DFT results

vdW-DF-C09 predicts that BaSrNiBiO6 in I-4m2, tetragonal (remark: doubtful: it includes the strain energy of another functional's geometry) has a mixing energy relative to Ba2NiBiO6 and Sr2NiBiO6 in the Fm-3m structure of 6.029 meV per atom.